First-principles data

amorphous La-Al-O-N (cation ratio La:Al = 52:48, N/(N+O) = 0.29) by r2SCAN (remark: a learned potential made the glass) → static dielectric constant ε0 19.7
amorphous Y₀.₅₉Si₀.₄₁Ox by r2SCAN (remark: a learned potential made the glass) → static dielectric constant ε0 12.7